Simulation summary

Formula  Space group  System  Functional  Result
ZnAl31As31Po  R3m  -  DFT (PBEsol)  V/N 23.1 Å³/atom
Ta3Sn2C2  R-3m  -  r2SCAN meta-GGA  V/N 17.0 Å³/atom
A15 Mo3Ga  Pm-3n  -  r2SCAN meta-GGA  calculated density 9.86 g/cm3; E<sub>hull</sub> (compound itself excluded from the hull) -118 meV/atom; E<sub>coh</sub> 5.12 eV/atom; DOS at the Fermi level 0.44 per eV per atom
TaMoTe<sub>4</sub>  Pmn2<sub>1</sub>  -  r2SCAN+D4  bulk modulus K 46 GPa
Mg12Zn7Al2  Cmmm  (001) surface  the study of adsorption in HSE06 (starting from r2SCAN's structures)  OH adsorption energy (HSE06) -1.26 eV
Ba2Sc8Pd7Sb8S2  P-4m2  -  r2SCAN meta-GGA  calculated density 6.37 g/cm3; E<sub>hull</sub> (compound itself excluded from the hull) 35 meV/atom; E<sub>coh</sub> 4.68 eV/atom; DOS at the Fermi level 0.08 per eV per atom
CsAgI<sub>2</sub>  Cmcm  -  r2SCAN+rVV10  V/N 39.8 Å³/atom
Na<sub>6</sub>Mg<sub>3</sub>Si<sub>4</sub>Se<sub>12</sub>(010) slab  P2  -  r2SCAN+rVV10  γ<sub>surf</sub> 0.44 J m⁻²